- Al5O12Y3 garnet, Ce_Al center, at the 16a Wyckoff position with 6 O nearest neighbours, average distance 1.92 Å: r2SCAN nearest-neighbour Ce–O distance, charge state +1 2.19 Å, displacement of Ce from the lattice site in charge state +1 0.01 Å, nearest-neighbour Ce–O distance, charge state 0 2.26 Å, displacement of Ce from the lattice site in charge state 0 0.00 Å